Computed values

formula, space group, theory, remark, formation energy from the elements [eV atom⁻¹]
hexagonal Au4 Pt1 Sr1, "P-6m2, #187", DFT (PBEsol), -, -0.5
orthorhombic Al1 B1 Mn1, "Cmmm, #65", MACE-MPA-0 (machine-learned potential), -, -0.4
orthorhombic S1 Se3 Zn4, "Pmm2, #25", DFT (PBEsol), -, -0.7
monoclinic Ga4 Se3 Te1, "Cm, #8", r2SCAN+D3(BJ), -, -0.6
triclinic Ni1 Pd1 Pt2 S8, "P-1, #2", rVV10, -, -0.4
monoclinic Na1 O6 Zr3, "Cm, #8", DFT-LDA, doubtful: it includes the strain energy of another functional's geometry, -3.4
tetragonal Ba1 Cu2 F2 S2 Sr1, "P4mm, #99", SevenNet-0 (machine-learned potential), -, -2.1
hexagonal O3 Pd1 Sr1, "P63/mmc, #194", r2SCAN meta-GGA, -, -1.6